First-principles data

BiGeTe3 (space group R-3, no. 148) / HSE / theoretical band gap 0.60 eV
N3S3F3 (space group R-3), (01-12) surface / r2SCAN+rVV10 / ionization energy 5.42 eV